According to DFT-r2SCAN, orthorhombic Ni3Pt3Al2 (space group Pmmm) has a calculated band gap of 0.00 eV.
According to DFT-r2SCAN, monoclinic La6ScZn2 (space group C2/m) has a mean Bader charge (La) of 0.32 e, a mean Bader charge (Sc) of 1.07 e and a mean Bader charge (Zn) of -1.49 e.
According to DFT-r2SCAN, YIr4Sn6 (space group I-42m) has a colour CIELAB (L*) of 72, a colour CIELAB (a*) of -2, a colour CIELAB (b*) of -5 and a colour CIELAB (C*) of 5.
At the r²SCAN shifted to the HSE06 gap level, monoclinic LuNbO4 (lutetium niobate) (space group C2/m) shows an onset of direct absorption at 1 per μm of 5.36 eV, a calculated onset above band gap of 0.46 eV, an onset of direct absorption at 10 per μm of 5.69 eV, a direct absorption at 589 nm of 0.00 per μm and an efficiency of an ideal solar cell 0.5 μm thick by direct absorption of 0.0 %.